DFT results

* ZnBe₂Se₃ [Cc]: r2SCAN+rVV10 ΔHf -0.89 eV/atom
* Ba₂WPN₅ [Pnma]: DFT-r2SCAN ΔHf -1.02 eV/atom
* Cu₅FeAl₂Cr₂O₁₀ [C2/m]: r2SCAN+U ΔHf -1.91 eV/atom
* (C₂H₅ON)(As₄O₆) [P1̄]: HSE06+D3 ΔHf -0.83 eV/atom
* HfO(NO₃)₂ (hafnium oxynitrate) [R3̄]: r2SCAN+rVV10 ΔHf -1.29 eV/atom
* TiVN₂ [P6₃/mmc]: DFT-r2SCAN ΔHf -1.52 eV/atom
* InGaS [P-3m1]: r2SCAN+rVV10 ΔHf -0.37 eV/atom
* CaMg₅Bi₃ [P3̄m1]: DFT-r2SCAN ΔHf -0.45 eV/atom
* SrCrSnAs2 [C2/m]: DFT-r2SCAN ΔHf -0.59 eV/atom
* RuRhInSb₄ [Pm]: r2SCAN+rVV10 ΔHf -0.26 eV/atom
* Ag₂ScSbO₅ [C2]: r2SCAN+rVV10 ΔHf -1.67 eV/atom
* RuNF2 [C2/c]: r2SCAN+rVV10 ΔHf -1.21 eV/atom